Calculated properties

Ge3S4Te2 in P-3m1
functional: r²SCAN+rVV10
average volume per atom: 22.2 Å^3/atom